DFT results

## parallel-stacked bilayer H-MoTe2 sliding from AbA BcB to AbA CaC, under -1% biaxial strain, stacking listed bottom to top, anions in uppercase
r2SCAN+rVV10 results
remark: this method missed its lab check
width of a shear stacking boundary according to the Frenkel-Kontorova model: 3.85 nm

## stack of two identically oriented WS2 monolayers gliding from the AbA BcB to the AbA CaC arrangement, stacking sequence read from the bottom up, capital letters denote anions
rev-vdW-DF2 results
remark: the same calculation in r2SCAN+rVV10 missed its lab check; sensitive to the choice of valence shells
width of a shear stacking boundary according to the Frenkel-Kontorova model: 4.20 nm

## a parallel bilayer of MoSe2 sliding from AbA BcB to AbA CaC stacking, at +4% biaxial strain, sites lettered from the bottom, anions in capitals
r2SCAN+rVV10 results
remark: this method missed its lab check
width of a shear stacking boundary according to the Frenkel-Kontorova model: 3.45 nm

## stack of two identically oriented BN monolayers gliding from the Ab Bc to the Ab Ca arrangement, layers pressed together at 8 GPa, registry given from bottom to top, anions as capital letters
optB86b-vdW results
remark: the same calculation in r2SCAN+rVV10 missed its lab check; sensitive to the choice of valence shells
width of a shear stacking boundary according to the Frenkel-Kontorova model: 3.84 nm

## 2L α-In2Se3 (tetrahedral sides outward, AbBcA/BaCcB → AbBcA/CbAaC sliding), under +4% biaxial strain, stacking listed bottom to top, anions in uppercase
r2SCAN+rVV10 results
remark: this method missed its lab check
width of a shear stacking boundary according to the Frenkel-Kontorova model: 2.82 nm

## antiparallel-stacked ZrSe2 bilayer (interlayer sliding, AbC AcB → AbC BaC), layers pressed together at 1 GPa, registry given from bottom to top, anions as capital letters
rev-vdW-DF2 results
remark: the same calculation in r2SCAN+rVV10 missed its lab check; sensitive to the choice of valence shells
width of a shear stacking boundary according to the Frenkel-Kontorova model: 3.60 nm

## an antiparallel bilayer of SnSe2 sliding from AbC AcB to AbC BaC stacking, under a vertical pressure of 2 GPa, sites lettered from the bottom, anions in capitals
rev-vdW-DF2 results
remark: the same calculation in r2SCAN+rVV10 missed its lab check; sensitive to the choice of valence shells
width of a shear stacking boundary according to the Frenkel-Kontorova model: 2.15 nm

## antiparallel-stacked PtSe2 bilayer (interlayer sliding, AbC AcB → AbC BaC), under +4% biaxial strain, stacking listed bottom to top, anions in uppercase
rev-vdW-DF2 results
remark: the same calculation in r2SCAN+rVV10 missed its lab check; sensitive to the choice of valence shells
width of a shear stacking boundary according to the Frenkel-Kontorova model: 2.73 nm